Simulation summary

At the DFT-HSE06 level, Al6P2As3Sb (P3m1) shows a calculated band gap of 1.13 eV.
According to DFT-HSE06, the copper calcium chloride Cu2CaCl4 (P-42m) has a calculated band gap of 3.39 eV.
In the lab, Y2C (R-3m) shows a band gap of 0 eV (metallic, no gap). At the MS0 level, anti-CdCl2-type diyttrium carbide shows a calculated band gap of 0.00 eV.
At the PBEsol0 level, AlBAs2 (R3m) (+2% biaxial strain in the (0001) plane) shows a calculated band gap of 1.73 eV.
At the DFT-PBEsol level, Ba3As2P4N8O6 (P-1) (+2.4% uniaxial strain along [001]) shows a calculated band gap of 3.54 eV.
According to r²SCAN+D3(BJ), GaCl2I (C2/m) (at 3 GPa) has a calculated band gap of 3.39 eV.
At the DFT-PBEsol level, Sr4As2O (I4mm) shows a calculated band gap of 1.09 eV.
At the HISS level, ordered Ta0.5Nb2.5Ru (I4/mmm) shows a calculated band gap of 0.00 eV.
According to DFT-HSE06, Hg6SeSTe4 (C2) has a calculated band gap of 1.52 eV.
According to B3LYP, Sn2PtSSe5 (P3m1) (at 6 GPa) (remark: doubtful: the k-points may have missed a band edge, or a crossing of bands) has a calculated band gap of 0.71 eV.
At the DFT-HSE06 level, intermetallic RhNiCu (P4mm) shows a calculated band gap of 0.00 eV.
At the DFT (LDA) level, In5Ga2P5As2 (R3m) (+1.5% biaxial strain in the (0001) plane, other dimensions held) shows a calculated band gap of 0.00 eV.